Within r2SCAN meta-GGA, CuYZn6 (R-3m, no. 166) is found to have a number of electrons in occupied 4d states per Y atom of 2.8, a centroid of the occupied Y 4d PDOS (E_F = 0) of -1.86 eV, a number of electrons in occupied 3d states per Cu atom of 9.8, a centroid of the occupied Cu 3d PDOS (E_F = 0) of -3.43 eV, a number of electrons in occupied 3d states per Zn atom of 10 and a centroid of the occupied Zn 3d PDOS (E_F = 0) of -7.67 eV.

Within r2SCAN+rVV10, rock-salt CsBr (Fm-3m) is found to have a number of electrons in occupied 5p states per Cs atom of 6.0, an occupied Cs 5p band center relative to the valence band maximum of -6.22 eV, a number of electrons in occupied 4p states per Br atom of 5.8 and an occupied Br 4p band center relative to the valence band maximum of -0.26 eV.

Within r2SCAN+rVV10, CdI6K2Sr (R3, no. 146) is found to have a number of electrons in occupied 3p states per K atom of 6.0, an occupied K 3p band center relative to the valence band maximum of -12.52 eV, a number of electrons in occupied 4d states per Cd atom of 10, an occupied Cd 4d band center relative to the valence band maximum of -7.53 eV, a number of electrons in occupied 5p states per I atom of 5.7 and an occupied I 5p band center relative to the valence band maximum of -0.90 eV.

Au5CaSc4 (P4/mmm, no. 123) was studied in r2SCAN meta-GGA, where its number of electrons in occupied 3d states per Sc atom equals 1.9, its centroid of the occupied Sc 3d PDOS (E_F = 0) equals -2.46 eV, its number of electrons in occupied 5d states per Au atom equals 9.6 and its centroid of the occupied Au 5d PDOS (E_F = 0) equals -5.12 eV.